Computed values

monoclinic V3Ni2CuSr2O12 [C2/c, no. 15]
functional: r2SCAN+U
remark: the magnetic order is undecided
magnetic moment: 0.00 Bohr magnetons per atom

tetragonal SnAlCuGeN4 [I-4, no. 82]
functional: r²SCAN
magnetic moment: 0.00 Bohr magnetons per atom

YbPdAuIn [F-43m]
functional: GGA-PBEsol
magnetic moment: 0.00 Bohr magnetons per atom

Y11W12SbO48 [P1]
functional: r2SCAN+U
remark: the magnetic order is undecided
magnetic moment: 0.17 Bohr magnetons per atom

Zr3N4 [P21/m]
functional: GGA-PBEsol
magnetic moment: 0.00 Bohr magnetons per atom

monoclinic Sc16CsTe20 [C2/m, no. 12]
functional: r2SCAN+rVV10
remark: the magnetic order is undecided
magnetic moment: 0.00 Bohr magnetons per atom

monoclinic Mn2Ca5N6 [Pm, no. 6]
functional: r²SCAN
magnetic moment: 0.00 Bohr magnetons per atom

monoclinic WLiO3 [P21/c, no. 14]
functional: r2SCAN+rVV10
magnetic moment: 0.00 Bohr magnetons per atom

tetragonal SnMgGd [I4/mmm, no. 139]
functional: r²SCAN
magnetic moment: 0.00 Bohr magnetons per atom

triclinic Gd2LiSiB3O10 [P-1, no. 2]
functional: r²SCAN
magnetic moment: 0.00 Bohr magnetons per atom

rhombohedral potassium hexafluorovanadate(V) [R-3m, no. 166]
functional: r²SCAN
magnetic moment: 0.00 Bohr magnetons per atom

rhombohedral Zr2ScSrN4 [R-3m, no. 166]
functional: r²SCAN
magnetic moment: 0.00 Bohr magnetons per atom